Q: What does the Boltzmann equation for a metal (r2SCAN, scaled by Ziman's formula, with PBEsol's spin-orbit correction) give for Ti2ReRh in Fm-3m?
A: The phonon-limited electrical resistivity at 77 K from the Ziman formula is 1.43 μΩ·cm.